When the point defect Au_Si in 3C-carborundum (3C polytype, charge 0, spin 3/2, about Td symmetry, nucleus: Au with 4 C at 2.12 to 2.13 Å, part of the defect and with the most spin) is calculated with DD-PBE0 on HSE06 geometries, the net spin within the atom's Voronoi cell is 0.584 electrons. When the Ga_Si–S_Si pair in diamond cubic elemental silicon in Fd-3m, #227 (charge 0, spin 1/2, about C3v symmetry, nucleus: Si with 4 Si at 2.36 Å, 5.88 Å from the atom with the most spin, mean of 3 alike) is calculated with r2SCAN on HSE06 geometries (remark: probably depends on the cell's size), the net spin within the atom's Voronoi cell is 0.005 electrons. When Sc on Y's site in cubic Y2O3 in Ia-3 (charge +1, spin 1/2, on the Y site with 6 O at a mean 2.28 Å, about C1 symmetry, nucleus: Sc with 6 O at 2.07 to 2.29 Å, part of the defect, 2.29 Å from the atom with the most spin) is calculated with r2SCAN on HSE06 geometries, the net spin within the atom's Voronoi cell is -0.011 electrons. When the N_O–Si_La pair in hexagonal lanthanum sesquioxide in P-3m1, #164 (charge -1, spin 1/2, on the O site with 4 La at a mean 2.39 Å, about C1 symmetry, nucleus: La with 7 O at 2.40 to 2.91 Å, 3.81 Å from the atom with the most spin) is calculated with PBEsol on HSE06 geometries (remark: this charge is never the stable one; the cell is far too small for this state), the net spin within the atom's Voronoi cell is 0.117 electrons.